{"compound": "Pr₂PdO₄", "space_group": "I4/mmm", "method": "r2SCAN meta-GGA", "formation energy [eV per atom]": -2.71}
{"compound": "Li₆Nb₅WOF₃₅(001)", "space_group": "P1", "method": "r2SCAN+rVV10", "semilocal electron affinity [eV]": 5.51, "semilocal ionisation energy [eV]": 10.29}
{"compound": "ordered SrZnSn₀.₅Si₀.₅", "space_group": "Pmmn", "method": "r2SCAN meta-GGA", "volume [Å³ per atom]": 26.0}
{"compound": "PdAuPbP₂", "space_group": "Cmcm", "method": "r2SCAN meta-GGA", "density [g/cm³]": 9.27, "energy above competing phases [meV/atom]": 91, "cohesive energy [eV/atom]": 3.67, "states at Fermi level [per eV per atom]": 0.35}
{"compound": "CsRu₈Si₆As₂", "space_group": "P4/mmm", "method": "r2SCAN meta-GGA", "density [g/cm³]": 7.72, "energy above competing phases [meV/atom]": 36, "cohesive energy [eV/atom]": 5.56, "states at Fermi level [per eV per atom]": 0.33}
{"compound": "Bi2WO6", "space_group": "Aea2", "system": "interstitial F", "method": "the study of a defect (r2SCAN, against HSE06's band edges)", "defect's formation energy in mid-gap, under the growth that favours it [eV]": 1.92, "mid-gap cost of interstitial F from its element [eV]": -0.91}
{"compound": "ThPtIn(112̄1)", "space_group": "P6̄2m", "method": "r2SCAN meta-GGA", "remark": "on the ThPt side of (11−21), nearest to Pt and Th", "energy of CH4's fragments side by side in r2SCAN [eV]": -0.05}
{"compound": "V₂Ru(102)", "space_group": "I4/mmm", "method": "r2SCAN meta-GGA", "work function [eV]": 4.23}